RbTlGeCl5Br (Imm2) was studied in DFT (r2SCAN) (remark: doubtful), where its hole effective mass (harmonic mean over directions) equals 1.341 m_e.
PtK2S2 (No. 36) (pressurized to 2 GPa) was studied in DFT-PBEsol (remark: without LO-TO splitting), where its highest optical phonon frequency at Γ equals 363 cm-1.
Within DFT (r2SCAN), AlGa2MgSr (No. 119) is found to have an intrinsic resistivity at 300 K of 14.2 μΩ cm.
Within PET-OMAD-S (machine-learned potential), W3Ta5 (No. 123) is found to have an atomic volume of 16.8 Å³/atom.
Within DFT-PBEsol, Al2Sc3YN6 (No. 10) (remark: without LO-TO splitting) is found to have a highest optical phonon frequency at Γ of 713 cm-1.
FeB-type TiSi (Pnma) (+3.38% shear strain between [100] and [010]) was studied in MGGAC, where its DOS near EF (about ±0.2 eV) equals 0.264 states/eV per atom.
WNi2 (Immm) (+2% biaxial strain in the (001) plane, other dimensions held) was studied in DFT-PBEsol, where its DOS near EF (about ±0.2 eV) equals 0.627 states/eV per atom, its average Fermi velocity equals 4.090 10⁵ m/s, its total energy per atom referenced to zero strain equals 18.55 meV/atom and its mean in-plane stress (negative in compression) equals 11.74 GPa.
In2ScGaN4 (No. 8) was studied in PBEsol on HSE06 bands + spin-orbit coupling, where its direction-averaged μe at 300 K equals 929.7 cm² V⁻¹ s⁻¹ and its 300 K hole mobility μp, avg. over crystal directions equals 106.2 cm² V⁻¹ s⁻¹.